| crystal | space group | case | theory | remark | result |
|---|---|---|---|---|---|
| diffusion of the pair of substitutional S and a vacancy on Si sites along the (112)[1-10] symmetric tilt grain boundary in C11b MoSi2 | - | - | r2SCAN meta-GGA | not checked against measurements | diffusion barrier along [1-10] 2.22 eV; diffusion barrier along [11-1] 3.08 eV; minimum migration barrier over directions, relative to the bulk value 1.07 eV; migration barrier in the easiest direction minus the bulk's, plus the segregation energy -1.05 eV |
| isolated Sn adatom at a close-packed step edge of Pt(100) | - | - | GGA-PBEsol | the same calculation in r2SCAN+rVV10 missed its lab check on metal adatoms | E_ads at the step foot (vs. free atom, negative = bound) -6.128 eV |
| amorphous In-Ga oxide (In:Ga = 1:5) | - | O atom (bonded to 1 In and 2 Ga at 1.82 to 2.38 Å), defect-free, quenched sample 4 | LAK on r2SCAN geometries | such values missed their lab check; a learned potential made the glass | oxygen-17 quadrupolar coupling C_Q -4.55 MHz |
| Ir(111) (clean) | - | band of the Si-H stretch of SiH bonded to three Ir (one mode per cell) at the reacting site after the step SiH2Cl* → SiH2* + Cl* (earlier: SiH2Cl2 dissociates at its bond to Cl), 1.0 nm² cell | GGA-PBEsol | such values missed their lab check in r2SCAN+rVV10; one H had left the Si atom beforehand, which the equation doesn't show; the product may have lower forms | harmonic frequency 2138 cm⁻¹ |
| Cu solute at the Σ9 (114)[1-10] STGB in bcc W | - | substituting for W, 2.35 solute atoms per nm² | LAK + Landauer transport | the same calculation in r2SCAN missed its lab check on pure metals' clean boundaries; the functionals differ widely on the added resistance; may not be converged | Δγ_GB (specific resistance change from the clean GB) -0.040 fΩ m²; ASR (area-specific resistance) 1.50 fΩ m²; mean electron reflectance 53.5 %; ballistic Landauer conductance per unit area 0.3562 ×10¹⁵ S/m² |
| the reaction RuCl(CO)3* + AlH3Cl* → RuHCl(CO)3* + AlH2Cl* on Al/Ru-terminated RuAl(110) | - | - | optB88-vdW//rev-vdW-DF2 | this method puts whole depositions too far uphill | ΔE_rxn (species adsorbed separately) -0.53 eV |
| ZrC | Fm-3m | Mg impurity, rich limits set by the pure elements or spontaneous vacancies, ignoring other compounds | PBEsol on r2SCAN geometries | the same calculation in r2SCAN missed its lab check; this route is in doubt | activation energy for Zr-vacancy-mediated diffusion at equilibrium under Zr-rich conditions, referenced to the most stable site 11.18 eV; equilibrium activation energy Q for diffusion via Zr vacancies in the C-rich limit, measured from its lowest-energy site 10.21 eV |
| amorphous In-Zn mixed oxide with a molar In-to-Zn ratio of 2:1 | - | O atom (bonded to 4 In at 2.11 to 2.27 Å), defect-free, quenched sample 6 | r2SCAN with semicore states | such values missed their lab check; a learned potential made the glass | oxygen-17 quadrupolar coupling C_Q 0.78 MHz |
| unsupported (110) nanosheet comprising 8 cationic layers of m-Hf0.5Zr0.5O2 (P21/c) | - | Hf and Zr in alternate planes, with 3 NH3 taken up on each face per 38 Å² cell | r2SCAN+rVV10 | not checked against measurements; some molecules are loosely bound and turn easily; sensitive to the arrangement of H | avg. bond length of NH2 bound to 2 cations (higher-E_vac face) 2.27 Å; mean QTAIM charge of NH2 bonded to 2 cations at the surface with the higher vacuum energy level -0.62 e; mean Bader charge of NH3 bound to no cations (at the face with the higher vacuum level) 0.01 e; average bond distance d_avg on the higher-vacuum-level face for NH3 coordinated by 1 cation 2.32 Å; mean QTAIM charge of NH3 bonded to 1 cation at the surface with the higher vacuum energy level 0.06 e; ⟨M–O⟩ bond length of 3-coordinated O at the higher-vacuum-level termination 2.11 Å |
| Co | P63/mmc | free-standing 1.84 nm thick (11-20) film, 15 atomic layers | r2SCAN on rescaled PBEsol geometries | this method missed its lab check on elements' work functions | work function 4.50 eV |
| clean (-111) facet of monoclinic HfO2 | - | reaction WF5* → WF4* + F* (further dissociation; following WF6 → WF5* + F*; the grafted W is bonded to two O of the surface), 1.31 nm² cell | rev-vdW-DF2//r2SCAN+rVV10 | not checked against measurements; the saddle may be that of another motion | E_a 0.22 eV; backward reaction barrier 1.00 eV; energetic span δE, max(E_j − E_i) with state j after state i 0.22 eV |
| amorphous SiO2 surface with 4.1 OH groups per nm² | - | band of the C-H stretch of CH2 bonded to C and N (the 2nd highest in wavenumber of 3 such; one mode per cell) at the reacting site after the step O-H* + SiMe3(NC4H8) → O-SiMe2(NC4H8)* + CH4, 1.5 nm² cell | rev-vdW-DF2 | one small patch, and a learned potential made the glass; the product may have lower forms | ⟨d⟩ of the stretching bonds 1.104 Å |